Calculations on the neutral point defect V_Cu in Y₃CuO (Cmcm, No. 63) (simulation box of 30 atoms) with r2SCAN yield a density of states within about 0.4 eV of the Fermi level of 0.777 states/eV per atom.

With HSE06+D3, we obtain for ZrSe2I2 (C2/m) a computed band gap of 2.01 eV.

Calculations on Cd₃ZnS₃Te (P3m1, No. 156) with r2SCAN yield a computed gap between filled and empty levels of 0.187 eV.

Calculations on a nanosheet of AuPS₂ with HSE06 (remark: doubtful) yield an electron affinity of 3.65 eV.

With r2SCAN, we obtain for Y₅NiPb₃ (P6₃/mcm, No. 193) a density of states within about 0.4 eV of the Fermi level of 0.653 states/eV per atom.

With r²SCAN+D3(BJ), we obtain for a nanosheet of ZrP₂O₆F₂ (P3̄m1, No. 164) (layer number N = 1) an ionization energy of 8.36 eV.

Calculations on W2Ir3RhAl2 (I4mm) with r2SCAN yield a volume of 14.1 Å³/atom.

With MS0, we obtain for Zn substituting for Ga in In2GaP3 (Pmn21) (1 in 4) (remark: doubtful: it includes the strain energy of another functional's geometry) a substitution energy of 1.14 eV.